Crystal  Space group  Method  Elastic Debye temperature [K]
TaTiV2N4  Pmm2  PBEsol  802.0
rhombohedral Zr5SiN8  R-3m  PET-OMat-S (machine-learned potential)  532.5
tetragonal InZnHfSc  P4mm  PBEsol  262.2
monoclinic ordered InP0.625Sb0.375  Pm  PET-OMAD-S (machine-learned potential)  228.1